Calculated properties

Formula	Symmetry	Method	Remark	Result
ordered BiSeI0.5Cl0.5	Pmn21, no. 31	r2SCAN+SOC	doubtful: it includes the strain energy of another functional's geometry	mixing energy relative to BiSeI and BiSeCl in the Pnma structure 12.72 meV per atom
BaSrMgSi2O7	P21, no. 4	HSE06	-	ρ_calc 3.969 g cm⁻³; nearest-neighbor distance averaged over all atoms 1.815 Å; lattice parameter a 5.289 Å; lattice parameter b 8.128 Å; c lattice constant 8.125 Å; lattice parameter β (conventional cell) 90.82 degrees